compound & symmetry & case & method & remark & result \\
\hline
α-quartz SiO$_2$ & P3$_2$21, #154 & Zr$_{Si}$–O$_{i}$, charge +2, spin 1, about C1 symmetry, nucleus: Zr with 5 O at 1.89 to 2.36 Å, part of the defect, 3.45 Å from the atom with the most spin & HSE & the isotropic part is numerically unsure by about 3 MHz; the isotropic part lacks core polarization & ⁹¹Zr isotropic hyperfine coupling constant 0.40 MHz \\
SiO2 on the polar faces of GaN & - & N atom (bonded to 4 Ga at 1.90 to 2.05 Å; 5.2 Å from the defect's centre; 0.8 Å into the GaN from the interface at the N face (000-1) of GaN) at an N vacancy (charge +1; 5.9 Å into the GaN from the interface at the N face (000-1) of GaN) in a stack & r2SCAN ΔSCF on HSE06 geometries & atoms' shifts narrowly missed their lab check; one small model of the interface & N 1s core-level shift relative to the same atom in the defect-free structure 0.32 eV \\
bare (110) face of RuAl & - & Co atom (in C2CoNO3; bonded to 2 C and N, and to 2 Al of the surface) of reacted Co(CO)3(NO) (split into C2CoNO3 (on Al and Ru) and CO (on Ru)), adsorption density 1.00 nm⁻² & RPBE ΔSCF on r2SCAN+rVV10 geometries & its lab check passed, but had no case like this; its calibration, in a metal, may not carry over; other products may be lower; less sure for a transition metal in a compound & cobalt 2p3/2 electron binding energy below the Fermi level after calibration against a single experimental peak 778.74 eV \\
amorphous Al$_2$O$_3$ surface with an OH density of 7.2 nm⁻² & - & reaction O-H* + Mo(NtBu)2(NMe2)2 → O-Mo(NtBu)2(NMe2)* + HNMe2 (Mo(NtBu)2(NMe2)2 = bis(tert-butylimido)bis(dimethylamido)molybdenum) at a full inhibitor layer of bis(dimethylamino)dimethylsilane (bound by SiMe2(NMe2)2 + H* → SiC4H12N* + C2H7N; 1.8 per nm²), 1.11 nm² of surface per supercell & rev-vdW-DF2//r2SCAN+rVV10 & not checked against measurements; an unconfirmed saddle; one patch of a glass that a learned potential made; the slab has a lower form & transition-state level, with the zero of energy at the separated reactants 0.80 eV; change in transition-state energy due to the inhibitor (inhibited − uninhibited, most favorable site on each) 1.69 eV \\
hydroxylated ($\bar{1}$11) surface of monoclinic HfO$_2$ with 2.3 terminal and 2.3 bridging OH groups per nm² & - & reacted SiH3Cl (split into SiH3 (on Hf and O) and Cl (on Hf)), adsorption density 0.76 nm⁻² & r2SCAN on r2SCAN+rVV10 geometries & other products may be lower & change in vacuum level on adsorption (after minus before) 0.52 eV \\
single Ru atom on freestanding monolayer h-BN with one B vacancy & - & - & rev-vdW-DF2 on r2SCAN+rVV10 geometries & not checked against measurements; leaving the opening costs more & through-sheet diffusion barrier from where the atom lands 2.00 eV \\
the aqueous cleavage of the Si-Si bond of SiH2(OH)-SiH2BH3⁻ (a cluster model of boron-doped silicon) by water & - & 3 further explicit waters, in pure water, direct path with no adduct & ωB97M-V/SMD//B3LYP-D4 & this method missed its lab check & electronic energy of the entrance-channel complex relative to the separated-reactant asymptote -34.8 kJ/mol; electronic energy of the transition state relative to the separated reactants (Si-O forms, Si-Si breaks and 4 H transfers) 117.5 kJ/mol; ΔE$_{el}$(separated reactants → product complex) -137.9 kJ/mol \\
gas-phase ion-pair formation e⁻ + IrMeCl3 → IrCl3⁻ + CH3⁺ + e⁻ & - & - & B2GP-PLYP-D3(BJ)//ωB97X-D3(BJ) & not checked against measurements; a ground state's spin is unsure & thermodynamic threshold (T = 0 K) 8.76 eV \\
a-InGaZnO (In:Ga:Zn = 1:3:6) & - & O atom (neighbours Ga at 1.94 Å (which has 3 O), Zn at 2.00 Å (4 O), Zn at 2.01 Å (4 O), In at 2.25 Å (6 O); 2.6 Å from the defect) at an O vacancy (charge +1; the missing O was bonded to 1 Ga and 3 Zn; nearest metals Ga at 1.7 Å, Zn at 2.1 Å, Zn at 2.4 Å, Zn at 2.7 Å and Zn at 3.3 Å) & LAK on r2SCAN geometries & a learned potential made the glass; this form is never the stable one in HSE06 & local s spin magnetization inside the PAW sphere 0.013 electrons; on-site p spin magnetisation within the PAW radius 0.071 electrons \\
bare (110) face of InP & - & surface In atom (bonded to 3 P, and to O of the adsorbate; 0.5 Å below the adsorbate-free surface's top heavy atom) beside intact adsorbed acetylacetone (enol), adsorption density 0.68 nm⁻² & r2SCAN on r2SCAN+rVV10 geometries & - & Q$_{Bader}$ of In (ground state) 1.01 e; atoms-in-molecules (AIM) charge on In with the core vacancy present and its charge counted 1.18 e \\
Zr-Ni-In compound Zr$_2$Ni$_2$In & P4/mbm, #127 & r²SCAN geometry & PBEsol + Boltzmann transport with a constant mean free path & the same calculation in r2SCAN missed its lab check; so anisotropic that a polycrystal's value can lie far from the mean & ordinary low-field Hall coefficient R$_H$ for B ∥ a at 295 K (negative for electrons) 0.853 ×10⁻¹⁰ m³/C; 295 K low-field ordinary Hall coefficient (B along c, electrons negative, holes positive) 7.84 ×10⁻¹⁰ m³/C; orientation-averaged normal Hall coefficient at 295 K (low field, negative for n-type conduction) 3.18 ×10⁻¹⁰ m³/C \\
SnHf$_2$C MAX phase & P6$_3$/mmc, #194 & r²SCAN geometry & PBEsol + Boltzmann transport with a constant mean free path & the same calculation in r2SCAN missed its lab check & effective carrier density derived from the magnitude of the averaged Hall coefficient at 295 K 4.45 ×10²² cm⁻³; Hall mobility μ$_H$ at 295 K per nanometer of mean free path 0.999 cm²/(V s) \\